molybdenum in Im3̄m, cubic, (100) cleavage with C occupying interstitial sites on the fracture plane, 1 C per 4 primitive in-plane unit cells (planar density 2.52 × 10¹⁴ cm⁻²), electrically neutral cell, cleaved between layers initially 1.58 Å apart, C on the relaxed fracture surface | DFT (r2SCAN) (remark: r2SCAN probably overstates the clean faces' magnetism) | work function φ (of the face with C): 4.1 eV
α-cristobalite SiO₂(101) with a single-silanol density of 4.9 nm⁻², band of the bend of OH bonded to Si (mixed with the Si-O stretch of OH bonded to Si; motion of the slab's own bonds; 2 modes per cell) at the reacting site before the step O-H* + SiMe3(OEt) → O-SiMe2(OEt)* + CH4, lateral cell size 1.6 nm² | r2SCAN+rVV10 | contribution of the assigned motion to the band: 59 %
O vacancy near the nitrided SiO₂/4H-SiC interface (polar faces), 2.1 Å into the amorphous SiO2 from interface 1, the Si face, (0001), of 4H-SiC against nitrided SiO2, total charge 0, reaction: Si-Si + HF → Si-F + H-Si | DFT (r2SCAN) (remark: one path at one site in one model; an end point may not be fully relaxed; not checked against measurements) | formation energy of the initial state from the neutral site and gas-phase HF: -0.37 eV | energy at the top of the minimum-energy path relative to the unreacted neutral site and isolated HF: 0.46 eV | final-state energy relative to the isolated neutral site and gas-phase HF: -2.85 eV
amorphous In-Ga oxide (In:Ga = 2:1), O atom (bonded to 3 In at 2.05 to 2.13 Å), defect-free, quenched sample 4 | HSE06 on r2SCAN geometries (remark: such values missed their lab check; a learned potential made the glass) | ¹⁷O quadrupolar coupling constant C_Q: 5.23 MHz